First-principles data

La6As2SbBi3 (space group C2/m) was studied in hybrid DFT (HSE06), where its wavenumber of the lowest-lying optical phonon at the Brillouin zone centre (negative if imaginary) equals 46.81 cm-1.
Within DFT (PBEsol), NiCo₃GeSi₃ (space group No. 146) is found to have a wavenumber of the lowest-lying optical phonon at the Brillouin zone centre (negative if imaginary) of 170.5 cm-1.
Within DFT-LDA, TaNi₂Pb (space group No. 225) is found to have a wavenumber of the lowest-lying optical phonon at the Brillouin zone centre (negative if imaginary) of 111.7 cm-1.
GaAs (space group P42/mnm) (+3.6% biaxial strain in the (001) plane, other dimensions held) was studied in DFT (PBEsol), where its wavenumber of the lowest-lying optical phonon at the Brillouin zone centre (negative if imaginary) equals 37.79 cm-1.
Within DFT (r2SCAN), YTlS2 (space group R-3m) (on the lattice of YTlSe2) is found to have a wavenumber of the lowest-lying optical phonon at the Brillouin zone centre (negative if imaginary) of 23.90 cm-1, a direction-averaged optical dielectric constant of 6.050, a mean long-wavelength refractive index of 2.460 and a Δn (ne − no) of 0.103.
Within r²SCAN+D3(BJ), W2S3Te (space group P3m1) (-2% uniaxial strain along [11-20]) is found to have a wavenumber of the lowest-lying optical phonon at the Brillouin zone centre (negative if imaginary) of 24.88 cm-1.
Within HISS, LaAg₂GeSi (space group No. 107) is found to have a wavenumber of the lowest-lying optical phonon at the Brillouin zone centre (negative if imaginary) of 91.23 cm-1.
BaLaCa₂Pt (space group No. 123) was studied in PET-OMat-S (machine-learned potential), where its wavenumber of the lowest-lying optical phonon at the Brillouin zone centre (negative if imaginary) equals 32.20 cm-1.